Simulation summary

A surface Mo atom (bonded to 10 Mo, and to Br of the adsorbate; level with the adsorbate-free surface's top heavy atom; one of 2 alike) beside intact adsorbed HBr on bare Mo(110) (coverage 0.89 per nm²) was studied in r²SCAN on r²SCAN+rVV10 geometries (remark: at best metastable, as a reacted form is lower), where its ground-state q_Bader(Mo) equals 0.04 e and its Bader charge on core-ionised Mo, counting the hole's positive charge equals -0.39 e.